r2SCAN with HSE06 band edges run on CuAu-I Ga₀.₅Al₀.₅As, zinc incorporated on the gallium sublattice (Zn(Ga)), an ordered alloy, in the growth that favours it most, with chemical potentials relative to the elements of -0.22 eV for Zn and -0.68 eV for Ga (remark: not checked against measurements) finished: formation energy with Fermi level at valence band top (charge -1) = 0.80 eV, formation energy with Fermi level in mid gap = -0.12 eV
r2SCAN with HSE06 band edges run on 2H-AlN, ruthenium in an interstitial position (Ruᵢ), in the growth that favours it most, with chemical potentials relative to the elements of 0 eV for Ru (remark: a lower state may be missing; not checked against measurements) finished: formation energy with Fermi level at valence band top (charge +1) = 5.76 eV, formation energy with Fermi level at valence band top (charge 0) = 9.54 eV, formation energy with Fermi level at valence band top (charge -1) = 13.78 eV, formation energy with Fermi level at valence band top (charge -3) = 25.29 eV
r2SCAN+rVV10 with HSE06 band edges run on cubic ordered InAs₀.₂₅P₀.₇₅ [P-43m, No. 215], chromium in an interstitial position (Crᵢ), an ordered alloy, in the growth that favours it most, with chemical potentials relative to the elements of -0.4 eV for Cr (remark: a lower state may be missing; the defect may not keep this charge in a larger cell; an unsure finite-size correction; not checked against measurements) finished: formation energy with Fermi level at valence band top (charge +3) = 1.11 eV
r2SCAN with HSE06 band edges run on zinc-blende GaAs [F-43m], interstitial Ar, in the growth that favours it most, with chemical potentials relative to the elements of 0 eV for Ar (remark: a lower state may be missing; not checked against measurements) finished: formation energy with Fermi level at valence band top (charge 0) = 4.79 eV, formation energy with Fermi level in mid gap = 4.79 eV
r2SCAN with HSE06 band edges run on α-Al2O3 [R-3c], interstitial Cr, in the growth that favours it most, with chemical potentials relative to the elements of 0 eV for Cr (remark: a lower state may be missing; not checked against measurements) finished: formation energy with Fermi level at valence band top (charge +2) = -3.06 eV, formation energy with Fermi level at valence band top (charge +1) = 2.74 eV, formation energy with Fermi level at valence band top (charge 0) = 9.77 eV, formation energy with Fermi level in mid gap = 5.05 eV
r2SCAN with HSE06 band edges + a hydrogenic model with r2SCAN's band mass run on rutile SnO₂ [P4₂/mnm, No. 136], hydrogen incorporated on the oxygen sublattice (H(O)), in the growth that favours it most, with chemical potentials relative to the elements of -0.71 eV for H and -2.81 eV for O (remark: not checked against measurements) finished: formation energy with Fermi level at valence band top (charge 0) = 1.98 eV
r2SCAN with HSE06 band edges run on rutile TiO2 [P42/mnm], Ag on Ti's site, in the growth that favours it most, with chemical potentials relative to the elements of 0 eV for Ag and -7.76 eV for Ti (remark: not checked against measurements) finished: formation energy with Fermi level at valence band top (charge +1) = 2.80 eV, formation energy with Fermi level at valence band top (charge 0) = 3.60 eV, formation energy with Fermi level at valence band top (charge -1) = 4.59 eV, formation energy with Fermi level at valence band top (charge -2) = 6.04 eV, formation energy with Fermi level at valence band top (charge -3) = 7.90 eV, formation energy with Fermi level in mid gap = 2.66 eV
hybrid DFT (HSE06) run on tetragonal PbTiO₃, arsenic incorporated on the oxygen sublattice (As(O)), on the 1b site with 1 Ti neighbours at a mean 1.76 Å, with the pure elements as reservoirs (remark: an unsure finite-size correction; not checked against measurements) finished: formation energy with Fermi level at valence band top (charge +5) = -0.90 eV
r2SCAN with HSE06 band edges run on 4H-SiC, cobalt incorporated on the silicon sublattice (Co(Si)), on the 2b site with 4 C neighbours at a mean 1.89 Å, in the growth that favours it most, with chemical potentials relative to the elements of -0.4 eV for Co and -0.59 eV for Si (remark: an unsure finite-size correction; not checked against measurements) finished: formation energy with Fermi level at valence band top (charge -3) = 11.93 eV
r2SCAN+rVV10 with HSE06 band edges run on alpha-SnO [P4/nmm, No. 129], barium incorporated on the tin sublattice (Ba(Sn)), in the growth that favours it most, with chemical potentials relative to the elements of -3.98 eV for Ba and 0 eV for Sn (remark: an unsure finite-size correction; not converged with the cell's size; not checked against measurements) finished: formation energy with Fermi level at valence band top (charge 0) = 1.08 eV, formation energy with Fermi level in mid gap = 1.08 eV
r2SCAN+rVV10 with HSE06 band edges run on tungstenite (WS₂) [P6₃/mmc, No. 194], gold incorporated on the tungsten sublattice (Au(W)), in the growth that favours it most, with chemical potentials relative to the elements of -0.18 eV for Au and -2.74 eV for W (remark: not checked against measurements) finished: formation energy with Fermi level at valence band top (charge +1) = 4.32 eV, formation energy with Fermi level at valence band top (charge 0) = 4.46 eV, formation energy with Fermi level at valence band top (charge -1) = 5.08 eV, formation energy with Fermi level in mid gap = 4.29 eV
r2SCAN with HSE06 band edges run on beta-Ga₂O₃, cerium incorporated on the gallium sublattice (Ce(Ga)), on the 4i site with 6 O neighbours at a mean 2.00 Å, in the growth that favours it most, with chemical potentials relative to the elements of -4.46 eV for Ce and -0.17 eV for Ga (remark: not checked against measurements) finished: formation energy with Fermi level at valence band top (charge +1) = -1.36 eV, formation energy with Fermi level in mid gap = 0.74 eV
r2SCAN+rVV10 with HSE06 band edges run on cubic ZnTe, magnesium in an interstitial position (Mgᵢ), in the growth that favours it most, with chemical potentials relative to the elements of -0.99 eV for Mg (remark: a lower state may be missing; not checked against measurements) finished: formation energy with Fermi level at valence band top (charge +2) = -0.18 eV, formation energy with Fermi level at valence band top (charge +1) = 1.23 eV, formation energy with Fermi level at valence band top (charge -1) = 5.65 eV, formation energy with Fermi level at valence band top (charge -2) = 7.77 eV, formation energy with Fermi level in mid gap = 2.14 eV
r2SCAN with HSE06 band edges run on t-ZrO₂, germanium incorporated on the zirconium sublattice (Ge(Zr)), in the growth that favours it most, with chemical potentials relative to the elements of -3.6 eV for Ge and -8.96 eV for Zr (remark: not checked against measurements) finished: formation energy with Fermi level at valence band top (charge 0) = 0.85 eV, formation energy with Fermi level at valence band top (charge -1) = 5.96 eV, formation energy with Fermi level at valence band top (charge -2) = 9.63 eV, formation energy with Fermi level in mid gap = 0.85 eV
r2SCAN with HSE06 band edges run on HfZrO4 [Cmmm], interstitial Mg, in the growth that favours it most, with chemical potentials relative to the elements of -0.53 eV for Mg (remark: a lower state may be missing; the host itself is unstable; the chemical potentials are unsure; not checked against measurements) finished: formation energy with Fermi level at valence band top (charge +2) = -6.73 eV, formation energy with Fermi level in mid gap = -1.43 eV
r2SCAN with HSE06 band edges run on HfO2 [Pca21], interstitial Cu, in the growth that favours it most, with chemical potentials relative to the elements of 0 eV for Cu (remark: a lower state may be missing; not checked against measurements) finished: formation energy with Fermi level at valence band top (charge +3) = -2.03 eV, formation energy with Fermi level at valence band top (charge +2) = -1.37 eV, formation energy with Fermi level at valence band top (charge +1) = 0.62 eV, formation energy with Fermi level at valence band top (charge 0) = 5.54 eV, formation energy with Fermi level at valence band top (charge -1) = 9.85 eV, formation energy with Fermi level in mid gap = 3.66 eV